Relaxed structures from a DFT study of these cases:
- solid Pb(C14H23)2 (C14H23 has SMILES CC(C)c1cc(C(C)C)c(C(C)C)[cH-]1); molecular crystal
- gaseous Pb(C14H23)2 (C14H23 has SMILES CC(C)c1cc(C(C)C)c(C(C)C)[cH-]1)

They can include metastable forms, forms that only their symmetry keeps from distorting, and reference structures, such as a clean host or a free molecule. Many lattices were held, and may come from another functional.

The crystal (Pb(C14H23)2), relaxed in rev-vdW-DF2 with the lattice free:
{"group": "P-1", "cell": {"a": 8.41, "b": 9.291, "c": 9.576, "alpha": 76.11, "beta": 85.68, "gamma": 63.82}, "sites": [["C", "2i", 0.0234, 0.2398, 0.2558], ["C", "2i", 0.0578, 0.6043, 0.6836], ["C", "2i", 0.1117, 0.7644, 0.8364], ["C", "2i", 0.1655, 0.6721, 0.981], ["C", "2i", 0.1919, 0.2283, 0.1752], ["C", "2i", 0.2136, 0.9611, 0.6471], ["C", "2i", 0.2169, 0.8526, 0.7932], ["C", "2i", 0.2526, 0.1051, 0.656], ["C", "2i", 0.2887, 0.5926, 0.2957], ["C", "2i", 0.304, 0.6999, 0.0283], ["C", "2i", 0.3344, 0.812, 0.9116], ["C", "2i", 0.3455, 0.8589, 0.5484], ["C", "2i", 0.4059, 0.6196, 0.1712], ["C", "2i", 0.4991, 0.7169, 0.2052], ["H", "2i", 0.0371, 0.3962, 0.3896], ["H", "2i", 0.0621, 0.1321, 0.3484], ["H", "2i", 0.079, 0.0137, 0.5973], ["H", "2i", 0.0969, 0.4926, 0.7718], ["H", "2i", 0.1107, 0.5914, 0.0445], ["H", "2i", 0.1555, 0.1848, 0.7213], ["H", "2i", 0.1614, 0.3315, 0.0799], ["H", "2i", 0.1774, 0.5954, 0.6235], ["H", "2i", 0.1859, 0.7119, 0.3129], ["H", "2i", 0.221, 0.5213, 0.2755], ["H", "2i", 0.2492, 0.182, 0.5479], ["H", "2i", 0.2578, 0.113, 0.1374], ["H", "2i", 0.2878, 0.2326, 0.2446], ["H", "2i", 0.315, 0.7592, 0.5348], ["H", "2i", 0.3437, 0.9365, 0.4409], ["H", "2i", 0.369, 0.5248, 0.3966], ["H", "2i", 0.3856, 0.06, 0.7047], ["H", "2i", 0.4014, 0.8429, 0.2099], ["H", "2i", 0.4042, 0.2734, 0.8763], ["H", "2i", 0.4292, 0.3425, 0.6897], ["H", "2i", 0.4328, 0.8584, 0.9122], ["H", "2i", 0.4815, 0.8017, 0.5951], ["H", "2i", 0.4901, 0.5038, 0.8371], ["Pb", "1a", 0, 0, 0]]}

A free molecule (28 C, 46 H and 1 Pb atoms), relaxed in rev-vdW-DF2:
75
pbc="F F F"
H -1.101 2.678 2.076
H -2.388 1.909 3.039
H -2.502 3.637 2.621
H -3.182 3.174 -1.053
H -1.536 3.331 -0.388
H -2.852 4.357 0.234
H 0.679 -3.055 -0.623
H 1.426 -2.564 -2.164
H 1.835 -4.14 -1.441
H 3.87 -2.815 1.432
H 2.119 -3.124 1.549
H 3.172 -4.271 0.684
H -0.521 -2.934 1.861
H -1.643 -4.197 2.429
H -1.842 -2.516 2.981
H -4.308 -2.677 2.137
H -4.63 -3.074 0.436
H -4.007 -4.331 1.541
H -4.075 -1.424 -2.895
H -3.998 -2.854 -1.84
H -3.346 -2.939 -3.499
H -1.17 -1.782 -4.084
H -0.33 -0.759 -2.886
H -1.877 -0.228 -3.589
H -0.036 2.068 -2.156
H 0.761 3.419 -3.006
H 1.302 1.75 -3.287
H 3.722 2.433 -2.626
H 4.002 3.303 -1.101
H 3.123 4.104 -2.431
H 4.748 1.639 2.385
H 4.767 2.732 0.984
H 4.438 3.382 2.614
H 2.275 2.829 3.801
H 1.008 1.865 3
H 2.504 1.082 3.562
H -4.011 2.363 1.156
H 3.678 -2.552 -1.038
H -2.172 -3.499 0.083
H -1.502 -2.722 -1.828
H 1.54 3.334 -0.659
H 2.314 3.194 1.331
H -2.89 -0.308 2.356
H -2.29 1.114 -1.721
H 1.982 -0.242 -2.25
H 3.068 -0.654 1.951
C -2.192 2.648 2.248
C -2.609 3.347 -0.13
C 1.613 -3.085 -1.212
C 2.998 -3.203 0.885
C -1.573 -3.143 2.115
C -3.946 -3.263 1.277
C -3.455 -2.291 -2.613
C -1.318 -1.106 -3.226
C 0.933 2.447 -2.517
C 3.276 3.144 -1.911
C 4.267 2.526 1.941
C 2.097 1.997 3.102
C -2.924 2.301 0.943
C 2.762 -2.441 -0.422
C -2.502 -2.861 0.924
C -2.081 -1.819 -2.104
C 1.944 2.59 -1.373
C 2.76 2.27 1.744
C -2.686 -0.283 1.285
C -2.36 0.464 -0.85
C 2.175 -0.013 -1.202
C 2.767 -0.227 0.995
C -2.642 0.89 0.482
C 2.552 -0.961 -0.203
C -2.447 -1.424 0.467
C -2.24 -0.961 -0.871
C 2.17 1.297 -0.626
C 2.538 1.157 0.749
Pb -0.001 -0.033 0.424

A free molecule (28 C, 46 H and 1 Pb atoms), relaxed in rev-vdW-DF2:
75
pbc="F F F"
H -1.077 1.824 -3.099
H 0.11 3.126 -2.841
H -1.341 3.43 -3.828
H -3.829 3.408 -1.006
H -3.402 1.946 -1.931
H -3.622 3.502 -2.771
H -2.409 -1.352 -3.386
H -1.689 -2.844 -4.043
H -3.43 -2.781 -3.683
H -3.151 -2.815 0.059
H -3.359 -1.37 -0.961
H -4.281 -2.855 -1.317
H 2.628 0.614 0.725
H 3.729 1.518 1.799
H 3.026 2.313 0.373
H 2.842 3.34 3.327
H 2.098 4.184 1.941
H 1.101 3.734 3.343
H -2.117 2.008 4.96
H -2.825 2.789 3.519
H -1.175 3.207 4.032
H -2.608 -0.272 3.978
H -1.955 -0.745 2.388
H -3.293 0.426 2.492
H 2.286 0.711 -2.084
H 3.756 0.154 -2.928
H 2.15 -0.309 -3.538
H 2.944 -2.802 -3.41
H 3.542 -3.449 -1.866
H 4.516 -2.253 -2.765
H 1.632 -4.565 1.472
H 2.989 -4.153 0.399
H 3.16 -3.953 2.165
H 0.867 -0.971 2.473
H 0.362 -2.66 2.728
H 1.921 -2.096 3.371
H -1.643 4.445 -1.603
H -2.214 -4.05 -1.927
H 1.484 1.311 2.839
H -0.43 0.864 3.533
H 3.368 -1.164 -0.845
H 2.789 -1.748 1.071
H 1.027 3.112 -0.661
H -2.969 2.049 0.718
H 0.24 -1.77 -3.215
H -0.915 -3.124 0.764
C -0.965 2.91 -2.932
C -3.234 3.034 -1.853
C -2.437 -2.454 -3.337
C -3.305 -2.473 -0.975
C 2.818 1.597 1.184
C 1.935 3.407 2.705
C -1.895 2.38 3.947
C -2.356 0.099 2.972
C 2.738 -0.138 -2.622
C 3.489 -2.543 -2.488
C 2.462 -3.856 1.318
C 1.229 -2.011 2.519
C -1.745 3.342 -1.681
C -2.179 -2.941 -1.909
C 1.625 2.055 2.034
C -1.346 1.253 3.051
C 2.772 -1.399 -1.746
C 1.921 -2.418 1.211
C 0.208 2.72 -0.058
C -1.888 2.174 0.669
C 0.266 -2.008 -2.153
C -0.341 -2.706 -0.064
C -1.171 2.751 -0.414
C -0.811 -2.549 -1.399
C 0.344 2.142 1.242
C -0.969 1.794 1.694
C 1.399 -1.838 -1.3
C 1.021 -2.282 0.008
Pb -0.422 0.043 -0.386
